Calculated properties

CuAu-type In$_{0.5}$Ga$_{0.5}$As, interstitial H atom adjacent to an As vacancy (H$_\text{i}$–V$_\text{As}$), In and Ga in alternate (001) planes (the real alloy is mostly random), charge 0, Cs symmetry, local vibrational mode: the highest of 3, mainly a stretch of Ga-H by r²SCAN (remark: the structure may be metastable in r2SCAN) => anharmonic fundamental wavenumber without mode coupling 1799 cm^-1, anharmonic first-overtone frequency 3518 cm^-1, anharmonic fundamental wavenumber with deuterium substituted for hydrogen 1297 cm^-1, anharmonicity-corrected H/D isotopic wavenumber ratio 1.387, relative anharmonic shift from the harmonic wavenumber -4.3 %
monoclinic CuAl (C2/m), off-center N on Cu's site, Cu 4i site having Al as its 1NN at 2.38 Å, cell setting with β = 125° by LAK + defect scattering theory (remark: not checked against measurements) => direction-averaged residual resistivity per atomic percent in the dilute limit 24.5 μΩ cm per at.%
Cl in place of one Ti atom in the top plane of the Si/Ti-terminated C54-TiSi2(131) surface, off-site relaxation of Cl, indices for a cell with a < b < c by rev-vdW-DF2 (remark: metastable, as the impurity lies lower away from the site) => signed vertical distance of Cl above the clean slab's top atoms 1.25 Å, Δr(Cl) relative to the lattice site 1.96 Å, shortest d(Cl–Si) 2.29 Å, shortest d(Cl–Ti) 2.61 Å, q$_{Bader}$(Cl) -0.69 e, maximum displacement of the host atoms 0.22 Å
cubic RuAl (ruthenium aluminide) (Pm$\bar{3}$m), step along [1-11] on the (110) surface, unreconstructed monatomic step, vicinal (3 2 $\bar{1}$) surface, terrace width 6.1 Å, Ru atom with coordination number 10 (cutoff 3.09 Å) by PBEsol => displacement u$_⊥$ from the bulk lattice site (normal to the vicinal plane, positive outwards) -0.02 Å, mean signed deviation of bond lengths from their bulk values -0.9 %, occupied d-band center relative to the Fermi level -1.96 eV
hydroxylated α-cristobalite SiO$_2$(101) (single silanols, 4.9 OH/nm²), C atom (in C4H11O2Si; bonded to 3 H and O) of the adsorbed product of the step O-Si(nPr)(OMe)2* + H2O → O-Si(nPr)(OH)(OMe)* + MeOH (earlier: Si(nPr)(OMe)3 binds at O-H and loses OMe as MeOH), at a coverage of 0.61/nm² by r2SCAN+rVV10 (remark: the product may have lower forms) => d_C-H 1.09 Å, d_C-O 1.43 Å, height along the surface normal, measured from the adsorbate-free slab's topmost heavy atom 1.6 Å
gas-phase dissociative ionization e⁻ + PdMe2 → PdMe + CH3⁺ + 2 e⁻ by r2SCAN-D4//ωB97X-D3(BJ) (remark: not checked against measurements) => thermochemical reaction threshold ΔE(0 K) 12.36 eV
pristine Ru(0001), tricarbonyl(trimethylenemethane)ruthenium adsorbed on a full inhibitor layer of 3-hexyne (bound by hexyne → C6H9* + ½ H2; 3.2 per nm²), less one molecule per cell,, in-plane cell area 1.57 nm², pressure of the gas 10 Pa by transition-state theory on optB88-vdW//r2SCAN+rVV10 (remark: not checked against measurements; with estimated vibrations) => log₁₀ of the equilibrium fractional surface coverage of the undissociated molecule at 250 °C, reactions excluded -8.6
the gas-phase reaction Sn(OtBu)4 + H2O → Sn(OH)(OtBu)3 + tBuOH by transition-state theory on ωB97M(2)//PBE0-D3(BJ) (remark: not checked against measurements; the barrier from the reactants' complex may be much higher) => log10 of the pseudo-first-order rate constant in s⁻¹ at 100 Pa of co-reactant and 200 °C 0.4, log10 of the pseudo-first-order rate constant in s⁻¹ at 100 Pa of co-reactant and 300 °C 0.7, log10 of the pseudo-first-order rate constant in s⁻¹ at 100 Pa of co-reactant and 400 °C 1.0
AlN (aluminum nitride), K substitutional on Al (K$_\text{Al}$), lowest-energy configuration for each charge state by DD-r2SCAN (remark: not checked against measurements) => minimum eigenvalue of the elastic dipole tensor P(q = -2), electron chemical potential at the VBM (positive for a defect that expands the host) 9.2 eV, middle eigenvalue of the elastic dipole tensor, charge state -2, E$_F$ at the valence band maximum (positive for lattice expansion) 32.4 eV, highest elastic dipole principal value for the defect with charge -2, Fermi level at the top of the valence band (expansion positive) 32.4 eV
Si(100)-(2×1), with one F on each dimer atom, recoil ejection of F from the surface, kick 50° from the outward normal at a random open azimuth to the F atom, which has 1 F-Si bond to the surface and is outermost, 1.18 nm² cell at 0 K, one trajectory after a recoil of 9.212 eV by r2SCAN molecular dynamics => outward normal displacement of F at t = 9.76 fs 0.54 Å, outward normal displacement of F at t = 22.88 fs 1.02 Å, outward normal displacement of F at t = 44.21 fs 1.53 Å, outward normal displacement of F at t = 64.37 fs 2.04 Å, outward normal displacement of F at t = 83.08 fs 2.51 Å
amorphous In-Ga-Zn-O (In:Ga:Zn = 1:3:6), H on metal at an O vacancy holding two H (charge 0) by LAK on r2SCAN geometries (remark: such values missed their lab check, which had only other elements; a learned potential made the glass; some sites include a lasting rearrangement of the glass) => arithmetic mean of the ²H C_Q magnitudes at 8 sites 0.070 MHz, ²H nuclear quadrupole coupling constant C_Q (absolute value, minimum over 8 sites) 0.045 MHz, ²H C_Q magnitude (max. of 8 sites) 0.087 MHz, standard deviation (1σ) of the magnitude of the ²H quadrupolar coupling constant C_Q over 8 sites 0.012 MHz
MgO (magnesium oxide), F substitutional on O (F$_\text{O}$), q = +1 by r²SCAN => Mg Bader charge averaged over 6 atoms located 2.2 Å from the center of the defect 1.67 e, O Bader charge averaged over 9 atoms located 2.9 Å from the center of the defect -1.66 e
bare Cu(111), Cl atom (in ClMoO2; bonded to Mo) of the adsorbed product of the step MoO2Cl2 → MoO2Cl* + Cl*, coverage 1.14 per nm² by RPBE ΔSCF on r2SCAN+rVV10 geometries (remark: not checked against measurements; the product may have lower forms) => Cl 2p3/2 CLS vs. Mo-bonded Cl in gas-phase MoO$_2$Cl$_2$ (WF of the adsorbate-free surface added) -3.28 eV
TiN (titanium nitride), Si substitutional on N (Si$_\text{N}$) by r²SCAN (remark: not checked against measurements) => V$_{rel}$ 12.4 Å^3, formation energy sensitivity to equibiaxial tensile strain in the (001) plane, ∂E$_{form}$/∂ε -359 meV/%, dE_f/dε (uniaxial stress ∥ [100], tensile ε > 0) -147 meV/%
the gas-phase dissociation Nb(NtBu)F2⁺ → Nb(NtBu)F + F⁺ by ωB97M-V//ωB97X-D3(BJ) (remark: not checked against measurements) => D(0 K) 16.21 eV
face-centered cubic cobalt, substitutional Pd (Pd$_\text{Co}$) by RPBE (remark: this method missed its lab check) => diagonal component of the isotropic elastic dipole tensor, P$_{11}$ = P$_{22}$ = P$_{33}$ (positive for lattice expansion) 6.1 eV
cubic Ca$_3$Ag$_8$ (Im$\bar{3}$m), r2SCAN lattice parameters and atomic positions by LAK + Boltzmann transport with a constant relaxation time (remark: the same calculation in r2SCAN missed its lab check on Hall coefficients for a constant mean free path) => weak-field ordinary Hall coefficient at 295 K -4.82 ×10⁻¹⁰ m³/C
hexagonal NbN (niobium nitride) (P$\bar{6}$m2), Co diffusion via vacancies, Nb-substitutional, in a pair with V_Nb, rich limits at Δμ$_i$ = 0 or zero vacancy formation energy, whichever is reached first, without other compounds by optB86b-vdW on r2SCAN geometries (remark: the same calculation in r2SCAN missed its lab check; diffusion in real samples may be far faster) => activation energy for diffusion including vacancy formation in the niobium-rich limit 5.77 eV, activation energy for diffusion including vacancy formation in the nitrogen-rich limit 3.09 eV
gas-phase reaction [B(OiPr)3]2 → 2 B(OiPr)3 by PBE0-D3(BJ) (remark: not checked against measurements; the dimer is a loose pair) => enthalpy change of dissociation at 298 K 29.0 kJ/mol, entropy of reaction, ΔS$_{rxn}$ (T = 298 K, P = 1 bar) 193 J/(mol K)
hexagonal Y$_5$Si$_3$H (P6$_3$/mcm), r2SCAN lattice parameters and atomic positions by PBEsol + Boltzmann transport with a constant mean free path (remark: the same calculation in r2SCAN missed its lab check; a lower, magnetic state may exist; the mean Hall coefficient's sign depends on the scattering that is assumed; so anisotropic that a polycrystal's value can lie far from the mean) => low-field ordinary Hall constant at 295 K for a field applied along the a direction (positive if hole-like) -8.83 ×10⁻¹⁰ m³/C, normal Hall coefficient at 295 K in a weak magnetic field parallel to c (negative for n-type conduction) 22.1 ×10⁻¹⁰ m³/C, 295 K ordinary Hall coeff. (low field, avg. over directions, − for electrons, + for holes) 1.49 ×10⁻¹⁰ m³/C
amorphous hydrogenated silicon carbide (a-SiC:H) containing 42 at.% hydrogen (Si$_{40}$C$_{44}$H$_{60}$ model), reaction Si-C + H2O → Si-OH + H-C of one molecule with one Si-C bond, for the bond with the lowest-energy transition state found by rev-vdW-DF2 on r2SCAN+rVV10 geometries (remark: barely checked against measurements; the glass is a bond-switching model; probably about 0.2 eV too low, to judge by coupled cluster on molecules) => reaction barrier measured from the molecule's most stable state beside the bond 0.97 eV
gas-phase reaction ZnH(NEtMe) → ZnH2 + MeN=CHMe by ωB97M(2)//PBE0-D3(BJ) (remark: not checked against measurements) => one-step enthalpy of the transition state relative to the reactants at 298 K 166.5 kJ/mol
short-circuited TiN(111)/wz-Al$_{0.67}$Sc$_{0.33}$N(0001)/TiN(111) heterostructure with each electrode terminated by its N plane, 8 cation layers thick, ordered alloy with minority cations in zigzag chains, rock-salt TiN strained to match the film, abrupt interfaces, single domain by RPBE on r2SCAN+rVV10 geometries (remark: the same calculation in r2SCAN+rVV10 missed its lab check; the electrode is strained by up to 5.6%; includes any change in the interface's bonding) => n-type SBH difference between polarization states (away from minus toward the electrode) -0.01 eV
tetragonal lead titanate (P4mm), Ta substitutional on Pb (Ta$_\text{Pb}$) by HSE06 (remark: this charge state isn't settled) => d$_{min}$(Ta–O), q = +3 2.04 Å, Ta displacement from the ideal lattice site, charge state +3 0.27 Å, d$_{min}$(Ta–O), q = +2 2.11 Å, Ta displacement from the ideal lattice site, charge state +2 0.26 Å
rutile titanium dioxide (P4$_2$/mnm), F substitutional on O (F$_\text{O}$), charge 0, spin 1/2, about Cs symmetry, nucleus: F with 3 Ti at 2.08 to 2.14 Å, part of the defect, 2.08 Å from the atom with the most spin by HSE06 => atomic spin population (Voronoi partitioning) 0.017 electrons, p-orbital spin population in the atom's PAW sphere 0.002 electrons
pristine W(110), reaction MoCp2H2 → MoH(C5H5)2* + H* (MoCp2H2 = bis(cyclopentadienyl)dihydridomolybdenum) at a full inhibitor layer of (dimethylamino)trimethylsilane (bound by SiMe3(NMe2) → SiC5H14N* + ½ H2; 2.0 per nm²), in-plane cell area 1.48 nm², pressure of the gas 10 Pa by transition-state theory on r2SCAN+rVV10 (remark: not checked against measurements; from a constrained structure, not a true saddle; the inhibitors move aside, over an unknown barrier; the top may be a constrained point on the way into the layer; with estimated vibrations) => Arrhenius activation energy E$_a$ with the adsorbed state as initial state, T = 250 °C 1.05 eV, base-10 logarithm of the Arrhenius A factor for reaction from the adsorbed precursor state in s⁻¹ at 250 °C 12.1, base-10 logarithm of the unimolecular rate constant from the adsorbed state in s⁻¹ at 250 °C 2.0, log10(k_−1/s⁻¹) for the reverse step at 250 °C -2.9, log10 of the reactive sticking probability at 250 °C -10.2
Ta (Im-3m), Mg on Ta's site next to a vacancy of Ta, in the lowest form on its migration path by r²SCAN (remark: a rival form or path lies close; the same calculation in PBEsol missed its lab check) => V$_{rel}$ -6.4 Å^3
β-Ga$_2$O$_3$:F (C2/m) with [F] = 3.2×10²¹ cm⁻³ (5.56% of the O sites), neutral impurity under periodic boundary conditions, site surrounded by 3 Ga (1 being tetrahedral), site-symmetry group m (C$_s$), cell held at the undoped r2SCAN lattice, without spin-orbit coupling by TASK on r2SCAN geometries (remark: not checked against measurements; another form is close in energy, and other methods may prefer it) => doped-to-undoped band velocity ratio at the Fermi surface, corrected for supercell band folding 0.99, Fermi-surface spectral weight of the unfolded band 94 %, fraction of the band's weight on fluorine at the Fermi surface 3.0 %, projection of the pristine host band onto the atom the dopant replaces, at the Fermi surface 3.0 %
monoclinic HfO2 (P21/c), N on O's site next to interstitial H, in its lowest form at each charge by HSE06 (remark: the pair may not be bound; its two charges lie on unlike sites or axes; not checked against measurements) => ε(0/-2) − E$_{VBM}$ at ΔV/V = -1.5% (hydrostatic) 4.635 eV, ε(0/-2) − E$_{VBM}$ at ΔV/V = +1.5% (hydrostatic) 4.548 eV, (0/-2) charge transition level above the VBM at +2% biaxial strain in the (001) plane 4.525 eV, ε(0/-2) − E$_{VBM}$ under [100] uniaxial stress at -1% strain 4.642 eV, ε(0/-2) − E$_{VBM}$ under [100] uniaxial stress at +1% strain 4.517 eV
gas-phase dissociative ionization e⁻ + SnCl3(OEt) → SnCl3⁺ + OEt + 2 e⁻ by ωB97M-V//ωB97X-D3(BJ) (remark: not checked against measurements; a structure keeps a stray imaginary mode) => thermochemical reaction threshold ΔE(0 K) 11.70 eV
dissociation of an isolated NHCl$_2$ molecule into NCl$_2$ and H⁻ upon capture of a free electron by ωB97M-V//ωB97X-D3(BJ) (remark: not checked against measurements) => thermochemical reaction threshold ΔE(0 K) 2.62 eV
(OH + H)/Si$_{0.5}$Ge$_{0.5}$(100) (Si–OH and Ge–H on each dimer, alternate sides of the row), surface Si atom (bonded to O, 2 Si and Ge; 1.6 Å below the surface's top heavy atom) by r2SCAN+rVV10 (remark: one random arrangement of the alloy) => d_Si-O 1.66 Å, shortest Si–Si bond 2.35 Å, maximum bond distance r$_{max}$(Si–Si) 2.37 Å, d_Si-Ge 2.47 Å